| Compound | System | Method | Remark | O K-edge XANES onset energy at σ = 0.25 Mb [eV] | Centre of gravity of the oxygen K-edge X-ray absorption spectrum over 528–548 eV [eV] | Location of the 1st of 2 maxima in the O K-edge absorption cross-section [eV] | Absorption peak position E_peak at the O K edge (peak 2 of 2) [eV] |
|---|---|---|---|---|---|---|---|
| non-crystalline InGaZnO₄ | O atom (neighbours Ga at 1.84 Å (which has 5 O), Ga at 1.85 Å (4 O), Zn at 1.91 Å (4 O)), quenched structure 7, no defects, broadening of 1 eV, energy axis shifted so the ZnO peak matches experiment | LAK with a full core hole on r²SCAN geometries | such values missed their lab check; a learned potential made the glass | 533.11 | 538.72 | 535.8 | 538.2 |